Computed values

Compound	Space group	System	Theory	Result
Mn5Ir	P-62m	(10-10) face, film 15.1 angstroms in thickness	HISS	DOS within ~0.2 eV of EF 0.461 states/eV per atom
BaPd2Au	R-3m	(11-20) face, film 11.6 angstroms in thickness	r2SCAN meta-GGA	mean NN distance 2.766 angstrom; slab thickness d between the centres of the outermost atoms 9.493 angstrom; separation of the closest pair of atoms 2.688 angstrom
Hf3TiC2N2	P4/mmm	neutral Ti_Hf defect (next to 2 C and 4 N), simulation box of 32 atoms	TM	DOS within ~0.4 eV of EF 0.289 states/eV per atom
Co2Ag3Cu	P3m1	-	DFT (PBEsol)	lattice constant a 2.689 angstrom; c-axis length 13.33 angstrom; density 10.05 g cm⁻³; mean NN distance 2.619 angstrom; separation of the closest pair of atoms 2.478 angstrom